Calculated properties

amorphous GeS2, reaction Ge-S + HBr → Ge-Br + H-S of one molecule with one Ge-S bond, at one 2.27 Å bond picked as typical, with the attacked Ge bonded to 4 S, and the leaving S to 2 Ge at an angle of 82° to the bond, in the product by r2SCAN+rVV10 (remark: a learned potential made the glass) → r(Ge_attacked–S_leaving) 4.05 Å, separation between the Ge under attack and the incoming molecule's Br 2.39 Å, Br(molecule)–H(transferred) distance 4.48 Å, interatomic distance between the departing S and the migrating H 1.35 Å